Simulation summary

1. GaAlNP (space group Pmm2), biaxially strained by +1% in the (010) plane: DFT (PBE) lattice constant a 3.547 Å, lattice constant b 3.548 Å, lattice constant c 5.000 Å, density 3.740 g/cm³, mean distance to the nearest neighbour 2.098 Å, shortest distance from N to its first shell of neighbours 1.996 Å
2. Co₂GeSi (space group P2₁), +1% strain applied along the [010] axis: DFT (PBE) lattice constant a 4.515 Å, lattice constant b 4.576 Å, lattice constant c 4.530 Å, density 7.757 g/cm³, mean distance to the nearest neighbour 2.342 Å, shortest distance from Si to its first shell of neighbours 2.322 Å
3. LiMgPt4 (space group P-6): DFT (PBEsol) lattice constant a 4.740 Å, lattice constant c 4.527 Å, density 15.30 g/cm³, mean distance to the nearest neighbour 2.723 Å, shortest distance from Mg to its first shell of neighbours 2.737 Å, longest distance from Mg to its first shell of neighbours 2.768 Å
4. WMoN2 (space group Imm2): DFT (r2SCAN) lattice constant a 2.851 Å, lattice constant b 11.44 Å, lattice constant c 4.951 Å, density 12.66 g/cm³, mean distance to the nearest neighbour 2.165 Å, shortest distance from Mo to its first shell of neighbours 2.166 Å
5. HfVN₂ (space group P4/mmm), AFM, alternating (001) planes: DFT (PBEsol) lattice constant a 3.065 Å, lattice constant c 4.325 Å, density 10.52 g/cm³, mean distance to the nearest neighbour 2.163 Å
6. AlPO4 (space group P63mc), -1.2% biaxial strain in the (0001) plane: DFT (PBE) lattice constant a 5.272 Å, lattice constant c 8.794 Å, density 1.913 g/cm³, mean distance to the nearest neighbour 1.558 Å, shortest distance from Al to its first shell of neighbours 1.725 Å, longest distance from Al to its first shell of neighbours 1.734 Å [experimental value: unstrained AlPO4 (rhombohedral): density 2.56 g/cm³ (298 K)]
7. Cs₃Sb (tricesium antimonide) (space group Fm3̄m), at 2 GPa: DFT (LDA) lattice constant a 8.515 Å, density 5.601 g/cm³, mean distance to the nearest neighbour 3.687 Å [experimental value: Cs3Sb (phase not stated) at ambient pressure: density 4.54 g/cm³ (X-ray density)]
8. Mo₄As₃P (space group C2), biaxially strained by +1% in the (100) plane: DFT (LDA) lattice constant a 4.609 Å, lattice constant b 11.46 Å, lattice constant c 4.681 Å, density 8.590 g/cm³, mean distance to the nearest neighbour 2.478 Å, shortest distance from Mo to its first shell of neighbours 2.464 Å